DFT results

a-Al0.65Sr0.35O1.325
functional: r²SCAN with HSE06's shift
remark: a learned potential made the glass
calculated Tauc gap: 5.21 eV
n at 633 nm: 1.683

amorphous Hf-Al-Sc-O (cation ratio Hf:Al:Sc = 54:26:20)
functional: r²SCAN with HSE06's shift
remark: a learned potential made the glass
calculated Tauc gap: 5.52 eV
n at 633 nm: 2.007

amorphous Ge39Si23Se38
functional: r²SCAN with HSE06's shift
remark: a learned potential made the glass; this method failed a lab check: Tauc gap, between like materials
calculated Tauc gap: 0.942 eV

amorphous Zr-La-Y-Al-O (cation ratio Zr:La:Y:Al = 64:18:11:7)
functional: r²SCAN with HSE06's shift
remark: a learned potential made the glass
calculated Tauc gap: 5.17 eV
n at 633 nm: 2.111

a-Si0.55Ge0.4Ti0.05O2
functional: r²SCAN with HSE06's shift
remark: a learned potential made the glass
calculated Tauc gap: 5.09 eV
n at 633 nm: 1.576

a-Hf0.69Zn0.31O1.69
functional: r²SCAN with HSE06's shift
remark: a learned potential made the glass
calculated Tauc gap: 4.98 eV
n at 633 nm: 2.063

amorphous Hf90Ti10 oxide
functional: r²SCAN with HSE06's shift
remark: a learned potential made the glass
calculated Tauc gap: 4.32 eV
n at 633 nm: 2.117

amorphous Si29In14Te38Se19
functional: r²SCAN with HSE06's shift
remark: a learned potential made the glass; this method failed a lab check: Tauc gap, between like materials
calculated Tauc gap: 1.35 eV

amorphous Ta66Ti34 oxide
functional: r²SCAN with HSE06's shift
remark: a learned potential made the glass
calculated Tauc gap: 4.27 eV
n at 633 nm: 2.212

a-Ge0.32As0.27Te0.27Se0.14
functional: r²SCAN with HSE06's shift
remark: a learned potential made the glass; this method failed a lab check: Tauc gap, between like materials
calculated Tauc gap: 0.764 eV

a-Ge0.15Sb0.54Se0.31
functional: r²SCAN with HSE06's shift
remark: a learned potential made the glass; this method failed a lab check: Tauc gap, between like materials
calculated Tauc gap: 0.311 eV

a-SiBOxNy (Si:B = 79:21, O:N = 82:18)
functional: r²SCAN with HSE06's shift
remark: a learned potential made the glass
calculated Tauc gap: 5.64 eV
n at 633 nm: 1.548

amorphous Hf30Zr30Ta28Ti12 oxide
functional: r²SCAN with HSE06's shift
remark: a learned potential made the glass
calculated Tauc gap: 4.45 eV
n at 633 nm: 2.141

a-Hf0.58La0.23Ta0.19O1.98
functional: r²SCAN with HSE06's shift
remark: a learned potential made the glass
calculated Tauc gap: 5.20 eV
n at 633 nm: 2.084

a-Ta0.8Si0.09Al0.06Hf0.05O2.37
functional: r²SCAN with HSE06's shift
remark: a learned potential made the glass
calculated Tauc gap: 4.74 eV
n at 633 nm: 2.033

a-Ge0.45S0.55
functional: r²SCAN with HSE06's shift
remark: a learned potential made the glass; this method failed a lab check: Tauc gap, between like materials
calculated Tauc gap: 1.33 eV

a-Sn0.53In0.32Ga0.15O1.77
functional: r²SCAN with HSE06's shift
remark: a learned potential made the glass
calculated Tauc gap: 2.27 eV
n at 633 nm: 2.062

amorphous Si71Al18B11 oxide
functional: r²SCAN with HSE06's shift
remark: a learned potential made the glass
calculated Tauc gap: 7.08 eV
n at 633 nm: 1.502

amorphous Ge38Sb29Se33
functional: r²SCAN with HSE06's shift
remark: a learned potential made the glass; this method failed a lab check: Tauc gap, between like materials
calculated Tauc gap: 0.420 eV

amorphous Ta65Al35 oxide
functional: r²SCAN with HSE06's shift
remark: a learned potential made the glass
calculated Tauc gap: 4.73 eV
n at 633 nm: 1.994

a-Al0.58Si0.42O1.71
functional: r²SCAN with HSE06's shift
remark: a learned potential made the glass
calculated Tauc gap: 6.11 eV
n at 633 nm: 1.599

a-Si0.6Ba0.4O1.6
functional: r²SCAN with HSE06's shift
remark: a learned potential made the glass
calculated Tauc gap: 6.06 eV
n at 633 nm: 1.642

amorphous Ta54Ba46 oxide
functional: r²SCAN with HSE06's shift
remark: a learned potential made the glass
calculated Tauc gap: 5.32 eV
n at 633 nm: 1.909

a-AlHfSiOxNy (Al:Hf:Si = 38:33:29, O:N = 68:32)
functional: r²SCAN with HSE06's shift
remark: a learned potential made the glass
calculated Tauc gap: 4.33 eV
n at 633 nm: 1.953